Simulation summary

With DFT (r2SCAN), we obtain for the Yb-Cu-Al compound YbCuAl<sub>2</sub> (C2/m) a DOS within ~0.4 eV of E<sub>F</sub> of 0.369 states/eV per atom. Calculations on a substitutional Sb impurity at the S site (next to 2 Cd and 2 Mg) in Mg<sub>2</sub>CdZn<sub>2</sub>S<sub>5</sub> (magnesium cadmium zinc sulfide) (I-4m2) (substituted fraction x = 1/25) with hybrid DFT (HSE06) yield a computed width of the largest electronic gap close to E<sub>F</sub> of 1.274 eV, a computed E<sub>gap</sub> (HOMO-LUMO) of 1.181 eV, a net magnetic moment of the simulation cell (spin only) of 1 Bohr magnetons and a largest on-site spin moment of 0.320 Bohr magnetons. With hybrid DFT (HSE06), we obtain for the (110) surface of Zr-Fe-Ag compound Zr<sub>4</sub>FeAg (P4/mcc) (9.2 Å thick film) (remark: doubtful: it includes the strain energy of another functional's geometry) a specific surface energy of 1.1 J m-2. With DFT (PBEsol), we obtain for Y<sub>2</sub>Rh<sub>3</sub>Si (yttrium rhodium silicide) (P6<sub>3</sub>/mmc) a computed VBM–CBM gap of 0.0 eV. Calculations on the neutral Te vacancy (site 2 of 4) in HfSnS<sub>2</sub>Te<sub>2</sub> (P3m1) (36-atom supercell, referenced to the pure elements) with DFT (LDA) (remark: doubtful: it includes the strain energy of another functional's geometry) yield a formation enthalpy of 2.7 eV. Calculations on SrCa3Pd4P4 (Pmm2) with HISS yield a mean atomic volume of 20 Å³ per atom. With PET-MAD-S 1.6 (machine-learned potential), we obtain for the (110) surface of Sc-Zr-Zn compound ScZrZn<sub>2</sub> (Fm-3m) (4.7 Å thick film) a specific surface energy of 1.4 J m-2. Calculations on a substitutional In impurity at the Ag site (site 3 of 3) in Ag-Cu compound Ag<sub>2</sub>Cu (C2/m) (substituted fraction x = 1/24) with r2SCAN+SOC yield a DOS within ~0.4 eV of E<sub>F</sub> of 0.269 states/eV per atom. With HISS, we obtain for the (110) surface of MgSnSb<sub>2</sub> (magnesium tin antimonide) (I-42d) (9.2 Å thick film) an E<sub>vac</sub> − E<sub>CBM</sub> of 4.3 eV. Calculations on V<sub>2</sub>W<sub>3</sub>CN<sub>4</sub> (P3m1) with DFT (r2SCAN) yield a DOS within ~0.4 eV of E<sub>F</sub> of 0.378 states/eV per atom. With WC, we obtain for the (110) surface of Rh-Co compound Rh<sub>3</sub>Co<sub>7</sub> (Amm2) (7.8 Å thick film) a DOS within ~0.2 eV of E<sub>F</sub> of 1.242 states/eV per atom, a spin polarization near the Fermi level of -36.70 % and a largest on-site spin moment of 1.934 Bohr magnetons. With SCAN, we obtain for a substitutional K impurity at the Rb site (site 1 of 2) in RbSe (rubidium selenide) (P31m) (substituted fraction x = 1/18) (remark: doubtful: it includes the strain energy of another functional's geometry) an energy of substitution of 0.0 eV. With vdW-DF-cx, we obtain for a neutral Li interstitial in In3Al2N3As2 (Cm) (30-atom cell) a DOS within ~0.4 eV of E<sub>F</sub> of 0.111 states/eV per atom. With DFT (r2SCAN), we obtain for CaPbHf<sub>2</sub>O<sub>6</sub> (calcium lead hafnium oxide) (Imm2) a length of lattice vector a of 5.783 Å, a cell parameter along the b axis of 8.055 Å and a length of lattice vector c of 5.749 Å. Calculations on SnGe2Si9 (Cm) with DD-RSH-CAM yield a computed width of the largest electronic gap close to E<sub>F</sub> of 0.734 eV and a computed E<sub>gap</sub> (HOMO-LUMO) of 0.734 eV. With OFR2, we obtain for GaIn<sub>3</sub>SbP<sub>2</sub>As (Cm) (remark: doubtful: it includes the strain energy of another functional's geometry) an excess enthalpy over a mechanical mixture of Pm GaIn<sub>3</sub>P<sub>3</sub>As and Pm GaIn<sub>3</sub>Sb<sub>3</sub>As of 28.26 meV atom⁻¹.